Calculated properties

1. Na + Cd system (two neutral atoms in free space), lowest-lying state found, measured from the free-atom dissociation limit: scalar-relativistic MP2 (remark: not checked against measurements) energy relative to the separated atoms at R = 0.5 Å 1035.3 eV, energy relative to the separated atoms at R = 0.6 Å 587.7 eV, energy relative to the separated atoms at R = 0.7 Å 354.7 eV, energy relative to the separated atoms at R = 0.8 Å 225.2 eV, energy relative to the separated atoms at R = 0.9 Å 147.8 eV, energy relative to the separated atoms at R = 1 Å 96.42 eV
2. an isolated pair of neutral Mn and As atoms, lowest electronic state found, relative to the separate atoms: scalar-relativistic CCSD(T) (remark: not checked against measurements) energy relative to the separated atoms at R = 0.9 Å 171.1 eV, energy relative to the separated atoms at R = 1.3 Å 27.91 eV, energy relative to the separated atoms at R = 1.4 Å 17.54 eV, energy relative to the separated atoms at R = 1.5 Å 10.87 eV, energy relative to the separated atoms at R = 1.6 Å 6.570 eV, energy relative to the separated atoms at R = 1.8 Å 2.101 eV
3. Ti + Pd system (two neutral atoms in free space), lowest-lying state found, measured from the free-atom dissociation limit: scalar-relativistic ωB97M-V (remark: not checked against measurements) energy relative to the separated atoms at R = 0.25 Å 10386.0 eV, energy relative to the separated atoms at R = 0.3 Å 6839.0 eV, energy relative to the separated atoms at R = 0.35 Å 4584.7 eV, energy relative to the separated atoms at R = 0.4 Å 3205.0 eV, energy relative to the separated atoms at R = 0.45 Å 2309.4 eV, energy relative to the separated atoms at R = 0.5 Å 1704.8 eV
4. He + La system (two neutral atoms in free space), lowest-lying state found, measured from the free-atom dissociation limit: scalar-relativistic ωB97M-V (remark: not checked against measurements) energy relative to the separated atoms at R = 0.1 Å 7565.0 eV, energy relative to the separated atoms at R = 0.125 Å 5244.5 eV, energy relative to the separated atoms at R = 0.15 Å 3844.6 eV, energy relative to the separated atoms at R = 0.2 Å 2281.3 eV, energy relative to the separated atoms at R = 0.25 Å 1447.0 eV, energy relative to the separated atoms at R = 0.3 Å 962.3 eV